* a-SiO2 with a low mass density, reaction Si-O + H2 → Si-H + H-O of one molecule with one Si-O bond, site selected for a low-lying product state, Si–O distance 1.64 Å, first shell of 4 O for the attacked Si and 2 Si for the leaving O, Si–O–Si = 134°: transition-state theory on r2SCAN+rVV10 (remark: not checked against measurements; the glass is a bond-switching model; no tunnelling or back reaction) log10 of the pre-exponential factor in s⁻¹ at 25 °C, including the zero-point contribution 9.7, lg k at 400 °C (rate constant k in s⁻¹, reactant molecule already beside the bond) -8.3, log₁₀ k_eff (effective rate per bond in s⁻¹, equilibrium with 1 bar gas, 400 °C) -11.1, log10 of the pre-exponential factor in s⁻¹ at 400 °C, including the zero-point contribution 9.7, lg k at 900 °C (rate constant k in s⁻¹, reactant molecule already beside the bond) -0.8, log₁₀ k_eff (effective rate per bond in s⁻¹, equilibrium with 1 bar gas, 900 °C) -3.6
* borophosphosilicate glass (Si28B6P4O75, B:P:Si = 3:2:14), reaction P-O + CH3OH → P-OCH3 + H-O of one molecule with one P-O bond, one site chosen for a low-lying TS, bond length 1.56 Å, attacked P neighbors: 4 O, leaving O neighbors: 1 P + 1 Si, P–O–Si angle: 147°: transition-state theory on r2SCAN+rVV10 (remark: not checked against measurements; the glass is a bond-switching model; the highest of 2 saddles; the H passes by way of another atom; a higher saddle may lie on the way; no tunnelling or back reaction) log10 of the pre-exponential factor in s⁻¹ at 25 °C, including the zero-point contribution 13.7, log10 of the pre-exponential factor in s⁻¹ at 400 °C, including the zero-point contribution 12.6, log10 of the pre-exponential factor in s⁻¹ at 900 °C, including the zero-point contribution 12.2
* WO3 with an amorphous structure, reaction W-O + H2S → W-SH + H-O of one molecule with one W-O bond, one bond chosen as representative, 2.02 Å long, coordination 5 O at the attacked W and 2 W at the leaving O, angle at that O 170°: transition-state theory on r2SCAN+rVV10 (remark: not checked against measurements; a learned potential made the glass; other bonds change too; its cells are open ones, with large voids; rough, as the saddle's unstable mode wasn't resolved; the attacked bond doesn't fully break; no tunnelling or back reaction) log10 of the pre-exponential factor in s⁻¹ at 25 °C, including the zero-point contribution 12.1, log10 of the pre-exponential factor in s⁻¹ at 400 °C, including the zero-point contribution 11.8, log10 of the pre-exponential factor in s⁻¹ at 900 °C, including the zero-point contribution 11.7
* amorphous Zn2SiO4, reaction Si-O + H2 → Si-H + H-O of one molecule with one Si-O bond, at one 1.6 Å bond picked as typical, with the attacked Si bonded to 4 O, and the leaving O to 1 Si and 2 Zn at angles of 96° and 149° to the bond: transition-state theory on r2SCAN+rVV10 (remark: not checked against measurements; a learned potential made the glass; other bonds change too; reducing the cations instead may be far more favourable; the attacked bond doesn't fully break; no tunnelling or back reaction) log10 of the pre-exponential factor in s⁻¹ at 25 °C, including the zero-point contribution 13.0, log10 of the pre-exponential factor in s⁻¹ at 400 °C, including the zero-point contribution 12.6, log10 of the pre-exponential factor in s⁻¹ at 900 °C, including the zero-point contribution 12.4